Computed values

Task: estimate the r2SCAN meta-GGA result for orthorhombic Ti4GeN2 [Cmcm].
Answer: formation energy per atom -1.42 eV atom⁻¹

Q: What does r2SCAN meta-GGA give for triclinic Y5Gd3O12 [P1]?
A: The formation energy per atom is -3.81 eV atom⁻¹.

Q: What does r2SCAN meta-GGA give for hexagonal close-packed nickel?
A: The formation energy per atom is 0.05 eV atom⁻¹.

Task: estimate the r2SCAN+rVV10 result for monoclinic Pd2BaS4 [P21/m].
Answer: formation energy per atom -1.01 eV atom⁻¹

Task: estimate the r2SCAN+rVV10 result for monoclinic NbBi3O8 [Pc].
Answer: formation energy per atom -1.75 eV atom⁻¹

Task: estimate the r2SCAN meta-GGA result for melilite-type Be2Ho2SiO7.
Answer: formation energy per atom -3.48 eV atom⁻¹

Task: estimate the vdW-DF-cx result for monoclinic SbTe2Se6 [C2/m].
Answer: formation energy per atom -0.06 eV atom⁻¹

Task: estimate the r2SCAN meta-GGA result for Ga-jadeite (GaNaSi2O6).
Answer: formation energy per atom -2.69 eV atom⁻¹

Q: What does r2SCAN meta-GGA give for hexagonal Fe3W2Si [P63/mmc]?
A: The formation energy per atom is -0.15 eV atom⁻¹.

Q: What does r2SCAN+rVV10 give for orthorhombic rubidium stannate [Cmcm]?
A: The formation energy per atom is -1.82 eV atom⁻¹.

Task: estimate the r2SCAN meta-GGA result for Na2LiUO4 [I4/mmm].
Answer: formation energy per atom -2.68 eV atom⁻¹

Task: estimate the r2SCAN meta-GGA result for hexagonal Sc4TlS3 [P63/mmc].
Answer: formation energy per atom -1.69 eV atom⁻¹

Task: estimate the r2SCAN meta-GGA result for monoclinic In2Zn3F8 [C2/m].
Answer: formation energy per atom -2.33 eV atom⁻¹

Task: estimate the r2SCAN+rVV10 result for shandite-type Pb2Pd3S2.
Answer: formation energy per atom -0.48 eV atom⁻¹

Q: What does r2SCAN+rVV10 give for trigonal La4Ge2I3 [P-3m1]?
A: The formation energy per atom is -1.41 eV atom⁻¹.

Task: estimate the r2SCAN+rVV10 result for PbFCl-type lanthanum sulfofluoride.
Answer: formation energy per atom -3.50 eV atom⁻¹